| crystal | symmetry | theory | result |
|---|---|---|---|
| C22H24O16Pr2 | P-1 | r2SCAN+rVV10 | mean atoms-in-molecules (AIM) charge on Pr 2.36 e; mean atoms-in-molecules (AIM) charge on H 0.25 e; mean atoms-in-molecules (AIM) charge on C 0.45 e; mean atoms-in-molecules (AIM) charge on O -1.29 e |
| Rb4RhAsCl12 | P4/mmm | r2SCAN+rVV10 | mean atoms-in-molecules (AIM) charge on Rb 0.87 e; mean atoms-in-molecules (AIM) charge on Rh 1.07 e; mean atoms-in-molecules (AIM) charge on As 1.70 e; mean atoms-in-molecules (AIM) charge on Cl -0.52 e |